First-principles data

When the (010) surface of MoPt2Ge3 (Pmc21) (9.3 Å film) is calculated with HSE06, the vacuum work function is 4.22 eV.

When a neutral As vacancy in YNbAsO (P4/nmm) (32-atom cell) is calculated with mTASK, the DOS within ~0.4 eV of EF is 0.333 states/eV per atom.